DFT results

V_O defect in amorphous In-Ga-Zn oxide, In/Ga/Zn = 2/1/1 (structure 2, 171 atoms per cell) was studied in HSE06 (relaxed in HSE06) + transition-state theory with r2SCAN prefactors (remark: a learned potential made the glass; not checked against measurements; corrected for the glass's own relaxation), where its log D (base 10, D in cm²/s) for the +2 charge state at 100 °C equals -17.1 and its log D (base 10, D in cm²/s) for the +2 charge state at 200 °C equals -13.5.
H interstitial in amorphous In-Sn-Zn-O (In:Sn:Zn = 3:1:2) (structure 3, 145 atoms per cell) was studied in HSE06 (relaxed in HSE06) + transition-state theory with r2SCAN prefactors (remark: a learned potential made the glass; the activation energy is too high, to judge by measurements on In-Ga-Zn oxides), where its log D (base 10, D in cm²/s) for the +1 charge state at 100 °C equals -16.4, its log D (base 10, D in cm²/s) for the +1 charge state at 200 °C equals -13.2, its log D (base 10, D in cm²/s) for the +1 charge state at 300 °C equals -11.1 and its log D (base 10, D in cm²/s) for the +1 charge state at 400 °C equals -9.7.